Simulation summary

We ran r2SCAN on the 10 O atoms (those within 4 Å of the defect) at an O vacancy (charge +2; the missing O was bonded to 1 In, 1 Ga and 1 Zn; nearest metals In at 1.9 Å, Zn at 2.0 Å, Ga at 2.5 Å, Ga at 3.1 Å and Ga at 3.3 Å) in a-InGaZnO4 cooled at a rate of 270 × 10¹² K/s (remark: not checked against measurements; a learned potential made the glass; without the cell's charged background, about 0.2 eV higher per unit of positive charge) and found that its average initial-state O 1s core-level binding energy shift relative to the same atoms in the defect-free structure is 0.18 eV.